Calculated properties

We ran r²SCAN+rVV10 on HfCl4 adsorbed on a full inhibitor layer of butanethiol (bound by BuSH → C4H9S* + ½ H2; 5.7 per nm²), less one molecule per cell, on bare Ir(111) (1.59 nm² cell) and found that its shortest hafnium–iridium distance, from the molecule to the surface is 2.70 Å, its shortest chlorine–iridium distance, from the molecule to the surface is 2.40 Å, its vertical distance of the precursor's Hf above the undisturbed layer's highest heavy atom is -4.5 Å and its Q_Bader(adsorbate) is -0.22 e.